First-principles data

Task: estimate the harmonic transition-state theory on RPBE//rev-vdW-DF2 result for Mo(NH3)Cl3_ads → MoCl3_ads + NH3_ads on Mo2N(001) (β phase, Mo/N surface termination) (remark: the barrier may be far too high, as the path may not begin at the reactant's lowest pose).
Answer: log10 of the forward rate constant in s⁻¹ at 200 °C 3.2, log10 of the forward rate constant in s⁻¹ at 300 °C 4.9 and log10 of the forward rate constant in s⁻¹ at 400 °C 6.0

Q: What does PBEsol on r2SCAN geometries give for the γ-line for a rigid shift of 1/2[1-10] on the (110) plane of PbTe (Fm-3m, cubic) (remark: not checked against measurements; the crystal is soft or unstable, so it depends on the cell's height)?
A: The γ_usf with in-plane atomic positions held fixed and relaxation along the plane normal is 386 mJ/m².

Task: estimate the r2SCAN+rVV10 result for reconstructed bare β-Si3N4(0001) after substitution of F for N (1.3 N sites per nm², 3 F per site) (surface unit cell of 1.50 nm²) (remark: a rebuilt layer, which a real surface needn't reach; from a provisional projection).
Answer: bond-averaged F-Si ICOHP for added F atoms with Si coordination number 1 -9.00 eV and mean ICOBI per F–Si bond, added F with 1 Si neighbours 0.68

Task: estimate the rev-vdW-DF2 result for *CHCHCHCHCCHO + *O → *CCHCHCHCCHO + *OH on Ir(211) (remark: a much lower path may exist).
Answer: C-H bond length in the transition state (breaking bond) 1.35 angstrom, H-O bond length in the transition state (forming bond) 1.34 angstrom, transition-state imaginary-mode wavenumber with immobile slab atoms, sign dropped 1532 cm^-1, q_ads(TS), net Bader charge -1.24 e and ZPE correction to Ea,fwd -0.18 eV

Task: estimate the PBE0-D3(BJ)//ωB97X-D3(BJ) result for gaseous HfBr(NMe2)3 (name: bromotris(dimethylamido)hafnium) (remark: not checked against measurements; the ion is at best metastable).
Answer: vertical electron detachment energy of the anion 1.00 eV

Task: estimate the ωB97M-V without VV10//ωB97X-D3(BJ) result for gaseous WF3Cl3 (name: trichlorotrifluorotungsten).
Answer: electric dipole moment 0.79 D

Q: What does B2GP-PLYP-D3(BJ)//ωB97X-D3(BJ) give for dissociative electron attachment to gas-phase VOCl3 yielding VOCl2⁻ + Cl (remark: not checked against measurements)?
A: The thermodynamic threshold energy at 0 K is 1.24 eV.

Task: estimate the B2GP-PLYP-D3(BJ)//ωB97X-D3(BJ) result for the gas-phase ion-pair formation e⁻ + Ru(Me-amd)2(CO) → Ru(Me-amd)2⁻ + CO⁺ + e⁻ (Me-amd: N,N'-dimethylacetamidinato) (remark: not checked against measurements; the double hybrid and the other functionals disagree; spin-contaminated; an electronic state is unsure).
Answer: thermodynamic threshold energy at 0 K 16.45 eV

Q: What does HSE06 on r2SCAN geometries give for an In atom (bonded to 6 O; 3.80 Å from the defect) at interstitial H (charge +1; as a hydroxyl; nearest metals In at 2.6 Å, In at 2.8 Å, In at 2.9 Å, In at 3.2 Å and In at 3.3 Å) in amorphous In2O3 (remark: such values missed their lab check, which had only other elements; a learned potential made the glass)?
A: The QCC C_Q for In-115 is -145 MHz.

Q: What does r2SCAN ΔSCF on r2SCAN+rVV10 geometries give for an N atom (in C4H13N2Si; bonded to 2 C and Si; one of 2 alike) of the adsorbed product of the step Si-H* + SiH(NMe2)3 → Si-SiH(NMe2)2* + HNMe2 on H–Si(100)(2×1) with one Si–H bond per dimer atom (coverage 0.85 × 10¹⁴ cm⁻²) (remark: its lab check passed, but had no case like this; the product may have lower forms)?
A: The N 1s core-level binding energy (CLBE, from the surface's pre-adsorption vacuum level, aligned to one measured peak) is 402.90 eV.

Q: What does BEEF-vdW on rev-vdW-DF2 geometries give for an ordered monolayer of the phosphonic acid C4H11O3P (R-PO(OH)2 → RPO3* + H2, R = butyl) on clean Co(0001) (molecular coverage 3.17 nm⁻², 1 per periodic cell) (remark: not checked against measurements; uncertain by about 0.2 μB)?
A: The FM slab spin moment difference, coated minus uncoated is 0.4 μB per molecule.

Task: estimate the HSE06 ΔSCF on r2SCAN+rVV10 geometries result for a surface Al atom (bonded to 6 O; 3.1 Å below the surface's top heavy atom; one of 10 alike) of hydroxyl-covered α-Al2O3(1-102) bearing 4.1 bridging and 4.1 terminal OH per nm² (remark: its calibration, in a metal, may not carry over).
Answer: Al 2p3/2 binding energy (referenced to the vacuum level, calibrated to one measured line) 78.93 eV